Simulation summary

Within r2SCAN-D4/SMD//B3LYP-D4 with no outer waters, the 1e⁻/1H⁺ reduction of [TiOF(H2O)4]⁺(aq) to [TiF(OH)(H2O)4]⁺(aq) (remark: the same calculation in ωB97M-V/SMD missed its lab check; the method's mean absolute error on like measurements is 0.26 V) is found to have an E° vs SHE of -0.44 V.
the aqueous half-reaction [VO2F2]⁻ + H2O + e⁻ ⇌ [VOF2(OH)2]²⁻ was studied in ωB97M-V/SMD//B3LYP-D4 with 12 explicit outer waters (remark: the method's mean absolute error on like measurements is 0.19 V), where its E° vs SHE equals 0.59 V.
the electrode reaction [Ni(HO2)(H2O)5]²⁺ + e⁻ → [Ni(HO2)(H2O)5]⁺ (aq) (ligand, in any protonation state: peroxide) was studied in ωB97M-V/SMD//B3LYP-D4 with no outer waters and a literature proton hydration energy (remark: this method missed its lab check; the method's mean absolute error on like measurements is 0.49 V; a ligand is largely a radical, so the oxidation state is only formal), where its E° vs SHE equals 1.15 V.
Within ωB97M-V/C-PCM//B3LYP-D4 with no outer waters and a literature proton hydration energy, the electrode reaction [NiF(H2O)5]²⁺ + e⁻ → [NiF(H2O)5]⁺ (aq) (remark: the same calculation in ωB97M-V/SMD missed its lab check) is found to have an E° vs SHE of 3.58 V.
Within LC-ωPBE-D3(BJ)/SMD//B3LYP-D4 with no outer waters and a literature proton hydration energy, the aqueous half-reaction [TiF6]²⁻ + e⁻ ⇌ [TiF6]³⁻ (remark: the same calculation in ωB97M-V/SMD missed its lab check; the method's mean absolute error on like measurements is 0.44 V) is found to have an E° vs SHE of -1.50 V.
Within ωB97M-V/SMD//B3LYP-D4 with no outer waters, the one-electron reduction of aqueous [TiF2(OH)3(H2O)]⁻, with uptake of one H⁺, to [TiF2(OH)2(H2O)2]⁻ (remark: this method missed its lab check; the method's mean absolute error on like measurements is 0.49 V) is found to have an E° vs SHE of -0.37 V.
Within r2SCAN-D4/SMD//B3LYP-D4 with 12 explicit outer waters, the aqueous half-reaction [Cu(C6H5N3)2(H2O)4]²⁺ + e⁻ ⇌ [Cu(C6H5N3)2(H2O)2]⁺ + 2 H2O (ligand, in any protonation state: benzotriazole) (remark: the method's mean absolute error on like measurements is 0.30 V) is found to have an E° vs SHE of 0.37 V.